DFT results

(0 1 1) ordered NiGe0.5Si0.5 surface in Pmn2_1, spin-paired calculation; r2SCAN; surface energy: 1.71 J/m2
(1 2 0) Zr5W3Re4Si6 surface in Amm2; r2SCAN; surface energy: 2.59 J/m2
(1 0 0) face-centered cubic Cd surface; r2SCAN; surface energy: 0.67 J/m2 [measured: Cd (phase not stated): mean surface energy = 0.67 J/m² (573 K)]
(3 1 2) WAl3 surface in C2/m; r2SCAN; surface energy: 1.73 J/m2
(0001) La3Dy3Cu2Si2S14 surface in P3; r²SCAN+rVV10; surface energy: 0.92 J/m2
(2-1-13) Sc3AlO6 surface in R3; r2SCAN; surface energy: 1.66 J/m2
(1 1 0) Zn2GaPN4 surface in I-4; r2SCAN (remark: may be polar); surface energy: 2.28 J/m2
(1 1 1) BaBi2S4 surface in Pnma; r2SCAN; surface energy: 0.46 J/m2
(1 0 1) CuIn17Sb6S36 surface in Pm; r2SCAN; surface energy: 0.21 J/m2
Cu4SnSiTe6 in P1, (1-10) surface; r²SCAN+rVV10; surface energy: 0.47 J/m2
(3 1 -1) Zr4N2H surface in C2/m; r2SCAN; surface energy: 1.68 J/m2
(1 1 0) Os3Ga2Ge3 surface in P-4n2; r2SCAN (remark: may be polar); surface energy: 2.00 J/m2
AgSbO3 in Cmcm, (041) surface; r2SCAN (remark: may be polar); surface energy: 0.94 J/m2
(1 0 -2) Ca2Zr3O8 surface in P-1; r2SCAN; surface energy: 1.13 J/m2
(1 1 0) Zr2Ir surface in I4/mcm; r2SCAN; surface energy: 1.89 J/m2
Ni2Ga3 in P-3m1, (11-20) surface, no spin; r2SCAN; surface energy: 1.41 J/m2